Bi$_{2}$GaAlO$_{6}$ [R3, no. 146], Mg-on-Bi substitution (site 1 of 2), 1-in-8 replacement
functional: optB88-vdW
remark: doubtful: it includes the strain energy of another functional's geometry
substitution energy: -1.66 eV

NiTe$_{2}$ (nickel ditelluride) [Pa$\bar{3}$, no. 205], Cr-on-Ni substitution, 1-in-8 replacement
functional: PBEsol
remark: doubtful
substitution energy: 0.75 eV